DFT results

r2SCAN+rVV10 predicts that TlCuPdCl6 (C2) has a volume of 26 Å³ per atom.
DFT-r2SCAN gives MnAg<sub>3</sub>Au<sub>12</sub> (P4/mmm) a volume of 17 Å³ per atom.
r2SCAN+U+rVV10 gives KVCl5 (Imm2) a volume of 32 Å³ per atom.
DFT-r2SCAN predicts that YPt<sub>7</sub>Si<sub>2</sub> (I4/mmm) has a volume of 16 Å³ per atom.
DFT-r2SCAN gives Sc<sub>2</sub>CoIrGa<sub>4</sub> (Amm2) a volume of 16 Å³ per atom.
DFT-r2SCAN gives La<sub>5</sub>Mg<sub>4</sub>Cu<sub>4</sub> (I4/m) a volume of 25 Å³ per atom.
DFT-r2SCAN predicts that Y3HfP4 (Cmmm) has a volume of 21 Å³ per atom.
DFT-r2SCAN predicts that Y3Pd2Cu (P21/m) has a volume of 22 Å³ per atom.
DFT-r2SCAN gives NaTbSeS (R3m) a volume of 24 Å³ per atom.
r2SCAN+rVV10 gives BiXeF<sub>9</sub> (P-1) a volume of 15 Å³ per atom.
DFT-r2SCAN gives Sc<sub>4</sub>CuAl<sub>12</sub> (Im-3m) a volume of 17 Å³ per atom.
DFT-r2SCAN predicts that AgCrGeSe<sub>3</sub> (Cmcm) has a volume of 22 Å³ per atom.
DFT-r2SCAN gives Cs<sub>4</sub>MgCdPb<sub>2</sub> (C2/m) a volume of 48 Å³ per atom.
DFT-r2SCAN predicts that CoAl<sub>3</sub> (C2/m) has a volume of 14 Å³ per atom.
DFT-r2SCAN predicts that CuPtSe<sub>4</sub> (P2/m) has a volume of 21 Å³ per atom.
DFT-r2SCAN predicts that CuGaSeS (I2<sub>1</sub>2<sub>1</sub>2<sub>1</sub>) has a volume of 20 Å³ per atom.